Computed values

* GeAs2O7 [P-1, #2]: r²SCAN shear modulus μ 40.2 GPa, Young modulus 102 GPa, Poisson coefficient 0.27, density 4.27 g/cc, bulk modulus (K) 69.2 GPa, universal anisotropy factor A_U 1.7